{"compound": "low-density a-InGaZnO4 model with ρ = 5.53 g·cm⁻³", "system": "O atom (bonded to 2 Ga and 1 Zn; 3.50 Å from the defect) at an O vacancy holding two H (charge 0; as two H on metals; the missing O was bonded to 3 In and 1 Ga; nearest metals Ga at 1.9 Å, In at 2.3 Å, In at 2.4 Å, In at 2.8 Å and In at 3.6 Å)", "method": "HSE06 on r2SCAN geometries", "remark": "such values missed their lab check; a learned potential made the glass; includes a lasting rearrangement of the glass", "quadrupole coupling C_Q of ¹⁷O [MHz]": 5.06}